DFT results

Compound & System & Functional & Remark & Result \\
\hline
AlN(0001) with H2O on one quarter of the topmost Al atoms and OH on all the others & band of the Al-O stretch of OH bonded to Al (mixed with the bend of OH bonded to Al; motion of the slab's own bonds; the higher in wavenumber of 2 such; 2 modes per cell), computational cell 1.0 nm² in area & r²SCAN+rVV10 & the slab has an unscreened polarization field; noisy force constants & Cartesian interatomic force constant along the bond 16.7 eV/Å²; contrib. of named motion to band 37 % \\
pristine Ir(111) & band of the symmetric C-H stretch of CH2 bonded to C and Ir (mixed with the antisymmetric C-H stretch of CH3 bonded to C; one mode per cell) at the reacting site before the step ZnEt* → Zn* + Et* (earlier: ZnEt2 dissociates at its bond to Et), computational cell 1.0 nm² in area & r²SCAN+rVV10 & noisy force constants & Cartesian interatomic force constant along the bond 29.4 eV/Å² \\